Calculated properties

Q: What does r²SCAN+rVV10 give for low-temperature Li3AsO4?
A: The bulk modulus K is 74 GPa.